Q: What does LAK on r²SCAN geometries give for an O atom (bonded to 2 Ga and 1 Zn; 3.05 Å from the defect) at interstitial H (charge -1; as H on metal; nearest metals Zn at 1.7 Å, Zn at 1.8 Å, Zn at 3.5 Å, Ga at 3.6 Å and In at 3.7 Å) in low-density amorphous InGaZnO4 (5.24 g/cm³) (remark: such values missed their lab check; a learned potential made the glass; usually not the lowest form at this charge; includes a lasting rearrangement of the glass)?
A: The ¹⁷O NMR quadrupolar coupling parameter C_Q is 3.59 MHz.